* Na4SeS3 (space group P3m1): DFT-PBEsol (remark: doubtful) static dielectric constant κ 8.3
* Bi6MoO12 (space group R-3): DFT-PBEsol static dielectric constant κ 83.9
* BeCs4P2 (space group No. 166): DFT (LDA) static dielectric constant κ 9.4
* B7N4P3 (space group Imm2): r²SCAN+D3(BJ) (remark: doubtful) static dielectric constant κ 9.4
* AgCuNaPS4 (space group No. 82): DFT-PBEsol static dielectric constant κ 9.9
* Li4SnO4 (space group Cmcm): DFT-PBEsol static dielectric constant κ 7.5
* Li3NaH4Se4 (space group No. 3): DFT (r2SCAN) static dielectric constant κ 5.3
* Lu2Si2O7 (space group P43212): DFT-PBEsol static dielectric constant κ 10.0
* GaAl2Li3O6 (space group No. 12): DFT-PBEsol static dielectric constant κ 12.8
* La2S2Po (space group No. 164): SOGGA static dielectric constant κ 16.0
* NaLiTiF6 (space group P312): DFT-PBEsol static dielectric constant κ 10.7
* CoVSi (space group No. 216): DFT-PBEsol (remark: doubtful) static dielectric constant κ 42.7
* ScRa2SbO6 (space group No. 225): DFT-PBEsol static dielectric constant κ 21.2
* Na6TeSeH2 (space group Fm-3m): DFT-PBEsol static dielectric constant κ 15.1
* NaAgGaBO4 (space group I-4): DFT-PBEsol static dielectric constant κ 9.4